Calculated properties

amorphous HfOF2, reaction HfCl2* + F* + SiCl4(g) → HfCl3* + SiFCl3(g) at a top Hf atom (originally bonded to 6 F), 1.39 nm² cell
functional: RPBE//r2SCAN+rVV10
remark: not checked against measurements; one site of one small amorphous model
reaction energy of the ligand's uptake: 0.12 eV